First-principles data

Q: What does HSE06 give for Au6In in P4/mmm?
A: The cell volume per atom is 19.5 Å³/atom.

Task: estimate the r²SCAN result for RuTi$_{2}$ in I4/mmm.
Answer: intrinsic resistivity at 300 K 23.1 μΩ-cm

Task: estimate the PBEsol result for Pb$_{2}$CuAs$_{3}$ in Cc.
Answer: cell volume per atom 27.0 Å³/atom

Task: estimate the r²SCAN result for ZnNiLu$_{2}$Si$_{2}$ in Pmm2.
Answer: theoretical E$_{g}$ 0.00 eV

Task: estimate the HSE06 result for V2MoFe in Fm-3m.
Answer: cell volume per atom 12.7 Å³/atom

Task: estimate the HSE06 result for CoRu$_{4}$Mo in R3 ((0001) plane strained biaxially by +0.8%).
Answer: theoretical E$_{g}$ 0.00 eV

Task: estimate the DD-PBE0+SOC result for VNaOBr$_{3}$Cl in P1.
Answer: theoretical E$_{g}$ 1.81 eV

Q: What does LDA give for ScBr2I in C2/m?
A: The cell volume per atom is 30.9 Å³/atom.